Calculated properties

Task: estimate the DFT-r2SCAN result for Y3Pd3Ag2 [P6_3/mcm].
Answer: DOS near E_F (about ±0.4 eV) 0.578 states/eV per atom, second-order elastic constant C11 109.5 GPa, second-order elastic constant C12 56.69 GPa, second-order elastic constant C13 45.31 GPa, second-order elastic constant C33 124.7 GPa and second-order elastic constant C44 -4.73 GPa

Task: estimate the DFT-HSE06 result for a substitutional Ca impurity at the Sr site in Sr2Ir3CuGa4 [P-4m2] (doped with 25% calcium).
Answer: DOS near E_F (about ±0.4 eV) 0.369 states/eV per atom